When a neutral Sn self-interstitial (Sn_i) in Zr6FeSn2 (P-62m, no. 189) (27-site supercell) is calculated with r2SCAN-L, the density of states within about 0.4 eV of the Fermi level is 0.873 states/eV per atom.
When RaMnSbF (P4/nmm, no. 129) is calculated with DFT (PBEsol) (remark: not the ground state), the lowest optical phonon at the zone centre (negative if imaginary) is 40.54 cm⁻¹.